Simulation summary

PtNiAl3 (P3m1) / LDA / near-Fermi-level density of states (DOS, window half-width ≈ 0.2 eV) 0.217 states/eV per atom
alpha-Sr2VO4, (001) surface plane, t_film = 19.2 Å / PBE / near-Fermi-level density of states (DOS, window half-width ≈ 0.2 eV) 0.359 states/eV per atom / spin polarization near E_F 84.44 % / highest spin moment of any atom 0.667 Bohr magnetons
Ta3As2P (Imm2), (010) surface plane, t_film = 10.2 Å / PBEsol / near-Fermi-level density of states (DOS, window half-width ≈ 0.2 eV) 0.462 states/eV per atom
CsCl-type TiRu / PBE / near-Fermi-level density of states (DOS, window half-width ≈ 0.2 eV) 0.256 states/eV per atom / ⟨v_F⟩ 7.063 10⁵ m/s
L11 PtCu (R-3m) / AM05 / near-Fermi-level density of states (DOS, window half-width ≈ 0.2 eV) 0.452 states/eV per atom / ⟨v_F⟩ 7.096 10⁵ m/s
TiIrSi2 (Pmn21), (100) surface plane, t_film = 5.9 Å / PBE / near-Fermi-level density of states (DOS, window half-width ≈ 0.2 eV) 0.611 states/eV per atom
TaWGe2Si2, (100) film, about 8 Å thick (on the ordered crystal's own axes) / rev-vdW-DF2 (remark: doubtful) / near-Fermi-level density of states (DOS, window half-width ≈ 0.2 eV) 0.685 states/eV per atom
SrMgScCd, (110) film, with a thickness of about 8 Å / PBE / near-Fermi-level density of states (DOS, window half-width ≈ 0.2 eV) 1.207 states/eV per atom